Q: What does HSE06 give for trigonal Ta-Mo compound Ta5Mo(10-10) (space group P-3m1) (15.9 Å film) (remark: doubtful: it includes the strain energy of another functional's geometry)?
A: The specific surface energy is 3.17 J m⁻².

Task: estimate the PBEsol result for a (11-20) slab of trigonal RaCd2P2 (radium cadmium phosphide) (space group P-3m1) (8.8 Å film).
Answer: specific surface energy 0.62 J m⁻²